Computed values

## Ga<sub>2</sub>InPSbAs in #1
PBEsol results
formation energy referenced to the Imm2 phases of InGa<sub>2</sub>PAs<sub>2</sub> and InGa<sub>2</sub>PSb<sub>2</sub>: 9.851 meV per atom